Zr_Sc (site 1 of 3) in Sc2S3 in R-3 (1 in 12) was studied in SCAN, where its M_tot per cell equals 1 μ_B and its largest atomic spin magnetic moment equals 0.357 μ_B.
Neutral v_O (next to 1 U) in a sheet of UB2O6 (27-atom cell) was studied in DFT-r2SCAN, where its largest atomic spin magnetic moment equals 1.782 μ_B.
a Rh2In2Sn(10-10) slab in P-3m1 (7.7 Å film) was studied in r²SCAN+SOC, where its calculated band gap Eg equals 0.0 eV.
Within DFT (LDA), an ordered Mg2In2.5Ga0.5(110) slab in P4/mmm (9.1 Å film) (remark: doubtful: it includes the strain energy of another functional's geometry) is found to have a specific surface energy of 0.7 J m⁻².
Ti3Cu2AgS8 in R-3m was studied in DFT-HSE06, where its average DOS within approximately ±0.4 eV of the Fermi level equals 0.242 states/eV per atom.
Ni_Al in YPd5Al2 in Fmmm (1 in 8) was studied in DFT-HSE06, where its average DOS within approximately ±0.4 eV of the Fermi level equals 0.292 states/eV per atom.
Within HISS, Sr3CuSn3 in P-1 is found to have an average DOS within approximately ±0.4 eV of the Fermi level of 0.237 states/eV per atom.
Within DFT-PBEsol, Ba5Sr2Au2 in P-3m1 is found to have a frequency of the lowest Γ-point optical mode (negative values denote imaginary frequencies) of 13.47 cm⁻¹.
Within HSEsol, a MnAu2Ag(100) slab in I-4m2 (8.0 Å film) is found to have a largest atomic spin magnetic moment of 4.660 μ_B.
Within DFT-r2SCAN, a WC-type RuB(11-20) slab (8.5 Å film) is found to have a workfunction of 4.3 eV.
Within DFT-PBEsol, a (110) film of Ti4AgZn (about 8 Å thick, with Li for the outermost Ag) is found to have a calculated band gap Eg of 0.0 eV.
Within TASK, a Cs2TeCl4Br2(101) slab in I4/mmm (12.2 Å film) is found to have a calculated band gap Eg of 3.3 eV.